DFT results

Ag₄Ca₂Sr (Immm) / DFT (r2SCAN) / N(EF) 0.44 per eV per atom
nickel disulfide (R3̄m) / r2SCAN+rVV10 / N(EF) 0.23 per eV per atom
RhBa₃NaO₆ (R3̄c) / DFT (r2SCAN) / N(EF) 0.13 per eV per atom
Zn₆Mg₃Ba₂ (Cmmm) / DFT (r2SCAN) / N(EF) 0.58 per eV per atom
AgCuPt (I4mm) / DFT (r2SCAN) / N(EF) 0.35 per eV per atom
D03 W₃Ta / DFT (r2SCAN) / N(EF) 0.40 per eV per atom
Zr3FeB7 (Cmcm) / DFT (r2SCAN) / N(EF) 0.27 per eV per atom
Co₅Mn (Cmmm) / DFT (r2SCAN) / N(EF) 0.77 per eV per atom
InTcPa (C2/m) / DFT (r2SCAN) / N(EF) 0.57 per eV per atom
Sc6Sn2O (Fm-3m) / DFT (r2SCAN) / N(EF) 0.53 per eV per atom
Ag2InSe3 (Fdd2) / r2SCAN+rVV10 / N(EF) 0.46 per eV per atom
Sn₂Ti₆C (Fm3̄m) / DFT (r2SCAN) / N(EF) 0.34 per eV per atom